Computed values

Task: estimate the r2SCAN-L result for La4Y2O9 in C2/m (element: O).
Answer: volume dependence of the average ¹⁷O NMR shielding -0.47 ppm per % and greatest oxygen-17 NMR shielding span 404 ppm